First-principles data

| Crystal | Space group | System | Theory | Remark | Near-Fermi-level density of states (DOS, window half-width ≈ 0.2 eV) [states/eV per atom] |
|---|---|---|---|---|---|
| orthorhombic Ti$_{3}$Sn | - | - | DFT (PBE) | - | 0.989 |
| tetragonal AuCuAl$_{4}$ | I422, no. 97 | - | DFT (PBE) | - | 0.358 |
| (110)-oriented tetragonal ordered In$_{0.5}$Ga$_{0.5}$Se surface | P4/mmm, no. 123 | thickness t = 8.5 Å | DFT (PBE) | - | 0.419 |
| hexagonal osmium (Os) | P6$_{3}$/mmc, no. 194 | (10$\bar{1}$0) surface, thickness t = 11.9 Å | DFT (PBE) | - | 0.914 |
| (110)-oriented B2 MgRh surface | - | thickness t = 8.7 Å | DFT (PBE) | - | 0.913 |
| C40 TaSi2 | P6222 | (0001) surface, 11.0 Å film | DFT (PBEsol) | - | 0.735 |
| MoPt2-type VPt2 | Immm | (001) surface, 8.4 Å film | r2SCAN meta-GGA | - | 1.246 |
| tetragonal La$_{2}$BiO$_{2}$ | I4/mmm, no. 139 | - | RPBE+D3 | doubtful | 0.162 |